DFT results

Within DFT-PBE, an isolated sheet of rhombohedral Ta2Mo2O11 (tantalum molybdenum oxide) [No. 166] (2L) is found to have a VBM depth below vacuum of 8.64 eV.

Within DFT-PBEsol, the (100) surface of tetragonal GeSc2Te4 [No. 119] (14.6-Å-thick slab) is found to have a VBM depth below vacuum of 4.79 eV.

Within HSE06@PBE, the (001) surface of orthorhombic BaCO3 (barium carbonate) [No. 62] (17.7-Å-thick slab) is found to have a VBM depth below vacuum of 5.49 eV.

Within revPBE+D3(BJ), the (11-20) surface of CuPt-ordered GaAlAs2 [R3m] (4.0 Å film) is found to have a VBM depth below vacuum of 5.19 eV.

The (100) surface of orthorhombic In2Ga3As5 (indium gallium arsenide) [No. 44] (4.2-Å-thick slab) was studied in DFT-PBE, where its VBM depth below vacuum equals 5.18 eV.

An isolated sheet of orthorhombic SnGeSe2 [No. 26] (2L) was studied in DFT-PBEsol (remark: doubtful), where its VBM depth below vacuum equals 4.78 eV.

Within hybrid DFT (HSE06), the (11-20) surface of rhombohedral CdHgS2 (cadmium mercury sulfide) [No. 160] (6.3-Å-thick slab) is found to have a VBM depth below vacuum of 6.35 eV.

The (010) surface of monoclinic BaGa2As2 (barium gallium arsenide) [No. 14] (19.7-Å-thick slab) was studied in DFT-PBEsol, where its VBM depth below vacuum equals 3.55 eV.